DFT results

reaction Ru(chd)* → Ru(cyclo[CH2CHCHCHCHCH])* + H* on Ru(0001), chd: 1,3-cyclohexadiene | r²SCAN+rVV10//rev-vdW-DF2 (remark: the same calculation in rev-vdW-DF2 missed its lab check; the barrier may be too low, as DFT didn't follow the whole path) | E_TS − E_IS, with the adsorbed reactant as initial state 0.59 eV
decomposition of TiI2* into TiI* and I* over Si/Ti-terminated TiSi2(131) in the C54 phase (lattice constants ordered a < b < c) | optB88-vdW//rev-vdW-DF2 (remark: the same calculation in rev-vdW-DF2 missed its lab check) | E_TS − E_IS, with the adsorbed reactant as initial state 0.77 eV
CH3NCH2* → CH3NCH* + H* on Ir(111) | optB88-vdW//rev-vdW-DF2 (remark: the same calculation in rev-vdW-DF2 missed its lab check) | E_TS − E_IS, with the adsorbed reactant as initial state 0.68 eV | E_TS relative to the gas-phase reactant -1.23 eV
H2O* → OH* + H* on the N-terminated ε-TaN(10-11) surface | RPBE//rev-vdW-DF2 | E_TS − E_IS, with the adsorbed reactant as initial state 0.27 eV | E_TS relative to the gas-phase reactant -0.54 eV
the reaction RhCl(CO)2* → RhCl(CO)* + CO* on Rh(111) precovered with 4.0 NH per nm², 1.01 nm² cell | rev-vdW-DF2 (remark: this method missed its lab check on clean surfaces' barriers; the barrier may be too high, as the path starts above the reactants' lowest state; the layer rearranges into a higher form than its reference, and a lower one may exist; the saddle is mainly another motion than the bond's breaking) | E_TS − E_IS, with the adsorbed reactant as initial state 0.39 eV | E_TS relative to the gas-phase reactant -3.05 eV | transition-state energy relative to that on the clean surface, both referenced to the gas phase 0.24 eV
Pt–acac bond cleavage in Pt(acac)2 adsorbed on Pt(111) yielding surface-bound Pt(acac) and acac fragments, acac: acetylacetonate | RPBE//rev-vdW-DF2 (remark: DFT didn't follow the whole path; the saddle is mainly another motion than the bond's breaking; the reactant is unbound in this method, so this means little) | E_TS − E_IS, with the adsorbed reactant as initial state 0.65 eV
surface reaction cyclo[C(CH3)CH2CH2CH2CH2CH2](ads) → cyclo[C(CH3)CH2CH2CH2CH2CH](ads) + H(ads) on Mo(110) | optB88-vdW//rev-vdW-DF2 (remark: the same calculation in rev-vdW-DF2 missed its lab check) | E_TS − E_IS, with the adsorbed reactant as initial state 0.20 eV
ZnCl2* → ZnCl* + Cl* on Cu(111) | RPBE//rev-vdW-DF2 (remark: the saddle is mainly another motion than the bond's breaking; the top lies below the separated reactants or products) | E_TS − E_IS, with the adsorbed reactant as initial state -0.15 eV | E_TS relative to the gas-phase reactant -0.40 eV